First-principles data

We ran DFT (PBE) on Cs2 Pd3 Se4 [Fmmm] and found that its total magnetic moment per atom is 0.00 μB/atom.
When Pd2SbSe3 [P21] is calculated with DFT (r2SCAN), the total magnetic moment per atom is 0.00 μB/atom.
We ran hybrid DFT (HSE06) on LB4 [I4<sub>1</sub>cd] and found that its total magnetic moment per atom is 0.00 μB/atom.
We ran DFT (r2SCAN) on GdAg4Si2 [Cmmm] and found that its total magnetic moment per atom is 0.00 μB/atom.
We ran DFT (r2SCAN) on MgMnPd2Te2 [P-4m2] and found that its total magnetic moment per atom is 0.00 μB/atom.
We ran DFT (r2SCAN) on As1 F2 Li5 [P4/nmm] and found that its total magnetic moment per atom is 0.00 μB/atom.
We ran DFT (PBE) on KCuMnS2 [Cccm] and found that its total magnetic moment per atom is 0.00 μB/atom.
We ran DFT (r2SCAN) on Cd2 Os1 Y6 [Immm] and found that its total magnetic moment per atom is 0.08 μB/atom.
When Li2AuO2 [I4/mmm] is calculated with DFT (r2SCAN), the total magnetic moment per atom is 0.00 μB/atom.
When aluminum chloride oxide [Pmmn] is calculated with hybrid DFT (HSE06), the total magnetic moment per atom is 0.00 μB/atom.
When Hf2ZnSn2 [Immm] is calculated with DFT (r2SCAN), the total magnetic moment per atom is 0.00 μB/atom.
When BaTa2O6 [P63/mcm] is calculated with DFT (PBE), the total magnetic moment per atom is 0.00 μB/atom.